Computed values

Ba2CdB2O6, (100) film, about 8 Å thick, with Ca for the outermost Ba | PBEsol+SOC | ionisation energy: 5.38 eV
Hf3TiAs4 (space group P3m1) | HSE | mean density of states in a window of roughly ±0.4 eV centred on E_F: 0.272 states/eV per atom
Hf2Zr3Se10 (space group C2/m) | r²SCAN+D3(BJ) | calculated energy band gap: 0.66 eV
(11-20)-oriented Na5HCl4 surface (space group R-3m), 7.8 Å thick film | r²SCAN | ionisation energy: 5.11 eV